DFT results

cyclo[CH(CH(CH3)2)CH2CH2CH(CH3)CH2CH2] adsorbed on Ru(0001) / optB88-vdW//rev-vdW-DF2 (remark: the same calculation in rev-vdW-DF2 missed its lab check on binding energies) / harmonic free energy of adsorption at 10 Pa and 200 °C: -0.02 eV / harmonic free energy of adsorption at 10 Pa and 300 °C: 0.25 eV / harmonic free energy of adsorption at 10 Pa and 400 °C: 0.51 eV
one Cu atom on free-standing monolayer 1H-WS2 with a vacancy of one W and three of its S neighbours (cut from the upper face), at the transition state for passing through / r2SCAN+rVV10 / deformation energy of the sheet: 0.86 eV
intermetallic Al₃Sc in Pm3̄m, antisite mixing between the sublattices, long-range order parameter 0.49, where 1 is ordered and 0 random / GGA-PBEsol / ρ_calc: 2.97 g/cm^3 / volume dilatation referred to a perfect lattice of as many sites (uncertain by no less than 0.5 percentage points): 4.0 %
post-reactive complex for IrCl₃ + BH₃ → IrHCl₂ + BH₂Cl (ligand exchange, gas phase), triplet / r2SCAN-D4//ωB97X-D3(BJ) (remark: not checked against measurements; strong spin-orbit coupling is left out) / enthalpy change from the free reactants at 298 K: -178.0 kJ/mol
aqueous-phase conversion of [Bi(H₂O)₈]³⁺ to [BiCl(H₂O)₇]²⁺ by coordination of Cl⁻ and loss of H₂O / ωB97M-V/C-PCM//B3LYP-D4 with no outer waters (remark: the same calculation in ωB97M-V/SMD missed its lab check) / log10 of the association constant at 25 °C: 14.5
the Σ5 (430)/(100)[001] asymmetric tilt grain boundary in diamond-cubic Ge / r²SCAN / radius of the largest interstitial hole, to the nearest nucleus: 2.65 Å
a free-standing (111) film of 8 cation layers cut from polar orthorhombic (Pca21) HfO2, polar axis c, with 1 × (OH⁻ added on the positive face and H⁺ added on the negative face) per 45 Å² cell / r2SCAN+rVV10 (remark: not checked against measurements) / cation sublattice layer spacing L1–L2 (L1 at the positive face of the polarization P): 2.950 Å / cation sublattice layer spacing L2–L3 (L1 at the positive face of the polarization P): 2.934 Å / cation sublattice layer spacing L3–L4 (L1 at the positive face of the polarization P): 2.938 Å / cation sublattice layer spacing L4–L5 (L1 at the positive face of the polarization P): 2.939 Å / cation sublattice layer spacing L5–L6 (L1 at the positive face of the polarization P): 2.938 Å / cation sublattice layer spacing L6–L7 (L1 at the positive face of the polarization P): 2.943 Å
anatase TiO2 with 2 In for Ti and 2 Cl for O in 8 formula units, lowest arrangement found, stress-free, space group Cm, the ideal anatase cell's axes a ≤ b, single domain at 0 K and fixed strain / GGA-PBEsol (remark: the same calculation in r2SCAN+rVV10 missed its lab check; the anatase cell is probably only metastable) / large-signal ε_r (E ∥ a, ±1 MV/cm): 19.5 / P_a(1 MV/cm) − P_a(0): 1.64 μC cm⁻² / volumetric energy density on charging to 1 MV cm⁻¹ along a: 0.81 J/cm³
borosilicate glass with four B to 15 Si (modelled as Si30B8O72), reaction Si-O + H2O → Si-OH + H-O of one molecule with one Si-O bond, at one 1.62 Å bond picked as typical, with the attacked Si bonded to 4 O, and the leaving O to 2 Si at an angle of 136° to the bond / r2SCAN+rVV10 (remark: this method missed its lab check on reaction energies; the glass is a bond-switching model) / Gibbs energy of reaction Δ_rG (25 °C, all partial pressures 1 bar): 0.76 eV / Gibbs energy of reaction Δ_rG (400 °C, all partial pressures 1 bar): 1.32 eV / Gibbs energy of reaction Δ_rG (900 °C, all partial pressures 1 bar): 2.02 eV
gaseous (cyclopentadienyl)tris(dimethylamido)zirconium (ZrCp(NMe2)3), Zr atom (bonded to 3 N and 5 C), isolated molecule / HSE06 ΔSCF on r2SCAN+rVV10 geometries (remark: its lab check passed, but lacked some of these elements; its calibration, in a metal, may not carry over; less sure for a transition metal in a compound) / Zr 3d5/2 core ionization energy (vacuum-level reference, calibrated using one measured peak): 185.40 eV
Sn in place of one Ta atom 0.8 Å below the Si-terminated TaSi2(10-12) surface, Sn relaxes off the site / BEEF-vdW on rescaled rev-vdW-DF2 geometries (remark: the same calculation in rev-vdW-DF2 missed its lab check on pure metals) / E_f(Sn_Ta) with μ_Sn from solid α-Sn and μ_Ta from solid Ta: 1.57 eV
single In-for-Si substitution 2.5 Å under the mixed Ni–Si termination of NiSi(111), axes b < a < c / RPBE on rescaled rev-vdW-DF2 geometries (remark: the same calculation in rev-vdW-DF2 missed its lab check on pure metals) / energy change on replacing one silicon atom with indium drawn from gaseous InH₃ less 3/2 H₂, the removed atom going to solid silicon: -0.39 eV / energy of segregation from the corresponding site 4.9 Å deep to this site (negative if favorable): -0.01 eV
monoclinic ZrO₂, La_Zr, charge +1, spin 1, about C1 symmetry, nucleus: Zr with 7 O at 2.05 to 2.21 Å, 2.05 Å from the atom with the most spin / r2SCAN on HSE06 geometries (remark: a lower, rearranged state exists; the isotropic part is numerically unsure by about 3 MHz; the isotropic part lacks core polarization; in a test radical the isotropic part was over 25% off the all-electron value) / isotropic ⁹¹Zr HFCC: 6.55 MHz
bare (110) face of tungsten, reaction HfCp(NMe2)3 → C11H22HfN3* + H* (by C-H scission; HfCp(NMe2)3 = (cyclopentadienyl)tris(dimethylamido)hafnium) at a full inhibitor layer of isopropanol (bound by iPrOH → C3H7O* + ½ H2; 4.0 per nm²), 1.48 nm² cell / r2SCAN+rVV10 / reacting C···H separation at the transition state: 1.76 Å / reacting H···W separation at the transition state: 1.88 Å / reacting C···W separation at the transition state: 2.60 Å
w-GaN:Lu with Lu at 8.33% of cation sites, stress-free, one quasi-random Ga44Lu4N48 cell, uniform polarization reversal through the layered hexagonal structure / GGA-PBEsol (remark: the same calculation in r2SCAN+rVV10 missed its lab check; real films switch at far lower fields) / intrinsic coercive field from the maximum slope of the switching path, forward: 34.5 MV/cm / ideal coercive field from the steepest point of the switching energy profile, backward: 34.6 MV/cm
Mo5Si3 in I4/mcm, Mo on Si's site, site of multiplicity 8 and symmetry m.2m / RPBE + dilute-defect thermodynamics with r2SCAN vibrations (remark: not checked against measurements) / lg c_d at thermal equilibrium, 400 °C, stoichiometric material, c_d per lattice site: -8.1 / base-10 logarithm of the equilibrium number of defects per lattice site at 400 °C in off-stoichiometric material with 0.2 at.% excess molybdenum: -2.7 / base-10 logarithm of the equilibrium number of defects per lattice site at 400 °C in off-stoichiometric material with 0.2 at.% excess silicon: -14.4
NH₃ on the (101) face of low-cristobalite SiO₂ bearing 4.9 single silanol groups per nm², coverage 0.61 per nm², intact / RPA+rSE@PBEsol//r2SCAN+rVV10 (remark: the same calculation in CCSD(T)-corrected RPA+rSE missed its lab check) / adsorption energy E_ads (negative = exothermic): -0.67 eV
low-density amorphous InGaZnO₄ (5.24 g/cm³), O atom (bonded to 2 Ga and 2 Zn at 1.88 to 2.08 Å), defect-free, quenched sample 8 / r2SCAN with semicore states (remark: such values missed their lab check; a learned potential made the glass) / ¹⁷O C_Q: -2.90 MHz
amorphous Si2N2O with 1.7 NH2, 3.4 OH and 3.4 NH per nm², reaction NH2* + aniline → NHPh* + NH3, 1.18 nm² cell, gas at 10 Pa / transition-state theory on optB88-vdW//r2SCAN+rVV10 (remark: r2SCAN+rVV10 missed its lab check on sticking probabilities; a lower path may exist; its edge-sharing tetrahedra may be unusually reactive; one patch of a glass that a learned potential made; the slab has a lower form) / Arrhenius activation energy of the reaction from the adsorbed state at 250 °C: 1.55 eV / log10 of the rate constant from the adsorbed state in s⁻¹ at 250 °C: -3.6 / log10 of the reverse rate constant in s⁻¹ at 250 °C: -2.3 / log10 of the reactive sticking coefficient at 250 °C: -13.0
rutile SnO2 in P42/mnm, vacancy of O, charge +1, spin 1/2, about C2v symmetry, nucleus: Sn with 6 O at 2.06 to 2.08 Å, 3.76 Å from the atom with the most spin, mean of 2 alike / PBEsol on HSE06 geometries / ∫(ρ↑ − ρ↓) dV over the atom's Voronoi cell: 0.004 electrons
TiO₂ (rutile phase, 8-f.u. supercell, 1 Ti replaced with Hf), (101) film clamped to the lattice of IrO2, space group P-1, the ideal rutile cell's axes, single domain at 0 K and fixed strain / DFT-LDA (remark: the same calculation in r2SCAN+rVV10 missed its lab check; a very soft mode makes the permittivity uncertain normal to the film; for one orientation of the dopants; undoped rutile TiO2 comes out much too soft) / min. principal dielectric constant (static): 103 / intermediate principal value of the static permittivity tensor: 159 / static relative permittivity ε_r (maximum principal value): 427
Si(100)-(2×1), with one F on each dimer atom, etch step (*Si)2(*SiF)SiF + ClF(g) → (*Si)(*SiF)SiF2 + *SiCl (ClF breaking the Si-Si back bond), 1.18 nm² cell / r2SCAN+rVV10 (remark: this method missed its lab check on barriers; a lower path may exist) / activation energy from the adsorbed state: 0.39 eV / relative TS energy (separated reactants = 0): 0.07 eV / backward activation energy E_a,b: 4.13 eV / overall barrier height (largest energy of any state relative to any preceding state): 0.39 eV
one molybdenum atom adsorbed on the (110) surface of molybdenum already carrying 6.2 iodine atoms per square nanometer, 1.12 nm² cell / optB88-vdW//rev-vdW-DF2 (remark: the same calculation in rev-vdW-DF2 missed its lab check on clean surfaces) / E_form relative to bulk Mo: 1.14 eV / ΔΔE_ads vs. clean surface (positive = weaker binding): 0.12 eV
180° DW on (101̄0) in wurtzite-type Al₀.₂₅₀In₀.₇₅₀N, the zigzag inversion boundary IDB*, one random arrangement of 216 sites / r2SCAN on r2SCAN+rVV10 geometries (remark: not checked against measurements) / domain-wall energy: 241 mJ/m² / mean barrier for uniform one-step translation of the domain wall without kinks or nuclei: 460 mJ/m²